r²SCAN run on GeS2 (space group I-42d) finished: density = 1.57 g/cm³, energy above competing phases = 18 meV/atom, cohesive energy = 3.62 eV/atom; vs expt.: GeS2 (phase not stated): density 2.94 g/cm³ (287 K), cohesive energy 3.63 eV per atom (heats of formation)
r2SCAN+rVV10 run on Er2NiRhAs2 (space group P-6m2, no. 187) finished: density = 9.86 g/cm³, energy above competing phases = 69 meV/atom, states at Fermi level = 0.40 per eV per atom